Na2SrU2O7 (space group I4/mmm) / r2SCAN+U shifted to the HSE06 gap / real part of the refractive index at 589 nm with the electric field perpendicular to c: 1.93 / nc(589 nm): 1.99
LiLa2RuO6 (space group P21/c), 99Ru Mössbauer spectrum / r²SCAN / Ru isomer shift δ (vs. Ru metal): 0.09 mm/s / quadrupole coupling eQV_zz at the Ru site: -0.06 mm/s / Vzz(Ru): -0.78 ×10²¹ V/m²
Sc3Mg2Ag (space group P4/mmm) / r²SCAN / atomic volume: 22.1 Å³ per atom
Li4Sn3V5O16 (space group P1) / r2SCAN+U / average Bader charge of Li: 0.90 e / average Bader charge of Sn: 2.51 e / average Bader charge of V: 2.01 e / average Bader charge of O: -1.32 e
Rb2Mg3Cl8 (space group C2/m) / r2SCAN+rVV10 / valence-band separation Ev1 − Ev2: 0.01 eV
Cu6AmO8Cl (space group Fm-3m) / r2SCAN+U / net magnetization: 0.23 T / electron spin polarisation at εF: 100 %
Ti3Pd2Pt (space group P4/mmm) / r²SCAN / average Bader volume per Ti atom: 10.5 Å3 / average Bader volume per Pd atom: 20.0 Å3 / average Bader volume per Pt atom: 21.1 Å3
MgHfTi (space group P4/nmm) / r²SCAN / Fermi-level DOS including spin-orbit effects: 0.67 per eV per atom / cohesive energy Ec including the spin-orbit interaction: 4.08 eV atom⁻¹
Zr6CoPt2 (space group Amm2) / r²SCAN / average Bader volume per Zr atom: 16.7 Å3 / average Bader volume per Co atom: 20.7 Å3 / average Bader volume per Pt atom: 28.1 Å3
Rb3CeP2Se8 (space group P21/c) / r2SCAN+rVV10 / ΔE_hull: 0.0 meV/atom / energy of cohesion: 3.62 eV atom⁻¹ / ρ: 4.19 g/cm³
KNp2Br6 (space group C2/m) / r2SCAN+rVV10 / hole eff. mass (b direction): 3.0 m_0 / effective mass of holes at an angle of 2° to [10−1]: 3.9 m_0 / effective mass of holes at an angle of 3° to [101]: 15 m_0
Li3CaReN3 (space group R-3) / r²SCAN / calculated minimum direct energy gap: 1.40 eV / calculated band gap with SOC: 1.26 eV
InSe3 (space group P1) / r2SCAN+rVV10 / C44: 6.5 GPa / C55: 5.1 GPa / C66: 4.7 GPa / C14: 2.2 GPa / C15: -0.3 GPa / C16: 1.6 GPa
C2H6CdO6 (space group P21/c) / r2SCAN+rVV10 / effective electron mass at 13° to the c direction: 1.9 m_0 / conduction-band effective mass 13° off the bc-plane normal: 2.6 m_0 / electron effective mass along the b axis: 10 m_0
Hf2N2S (space group Immm) / r2SCAN shifted to the HSE06 gap / direct absorption edge (α = 1 μm⁻¹): 3.22 eV / calculated absorption onset relative to the band gap: 0.02 eV / direct absorption edge (α = 10 μm⁻¹): 4.15 eV / direct-transition absorption coefficient α(589 nm): 0.00 per μm / limiting efficiency of a 0.5-micrometre-thick solar cell based on the direct absorption spectrum: 2.6 %
Ca5Si3F (space group I4/mcm) / r²SCAN / average Bader volume per Ca atom: 15.0 Å3 / average Bader volume per Si atom: 41.2 Å3 / average Bader volume per F atom: 14.5 Å3